Calculated properties

| compound | symmetry | case | method | result |
|---|---|---|---|---|
| CaAu2GaAl | I-4m2 | - | PBEsol | D(E) averaged from about 0.2 eV below to about 0.2 eV above EF 0.464 states/eV per atom; G_VRH 16.51 GPa; Hill-averaged Young's modulus 46.50 GPa; elastic stiffness coefficient c11 84.87 GPa; elastic stiffness coefficient c12 77.97 GPa; elastic stiffness coefficient c13 83.58 GPa |
| Ag2Au3Zn | P4/mmm | - | HISS+SOC | calculated bandgap energy 0.00 eV |
| Na2MgSiSe4 | I-42m | - | LDA (VWN) | calculated bandgap energy 1.90 eV |
| HfPd5Zn | P4/mmm | on the lattice of NbPd5Zn | r²SCAN | ρ(300 K) 10.2 μΩ-cm |